Task: estimate the PBEsol result for a neutral Zn-on-Cd antisite in CdZn3S3Se (space group Amm2) (32-atom cell, from the pure elements).
Answer: E_form -0.6 eV

Q: What does PBEsol give for neutral indium on the aluminum site (In_{Al}) (site 2 of 3) in In3GaAl3P7 (space group Cm) (42-atom host supercell, chemical potentials taken from the elemental phases) (remark: doubtful: it relaxed to a cell whose proportions differ from the given one's by over 8%)?
A: The E_form is 0.7 eV.

Task: estimate the r2SCAN result for a neutral vacant carbon site (Va_{C}) (site 3 of 4) in Hf6NbC7 (space group R-3m) (42-atom host supercell, chemical potentials taken from the elemental phases).
Answer: E_form 1.4 eV

Task: estimate the SOGGA11 result for a neutral Ga-on-Ir antisite (site 1 of 2) in Sc5Ir4Ga (space group P4/mmm) (40-atom cell, from the pure elements) (remark: doubtful: it includes the strain energy of another functional's geometry).
Answer: E_form 1.0 eV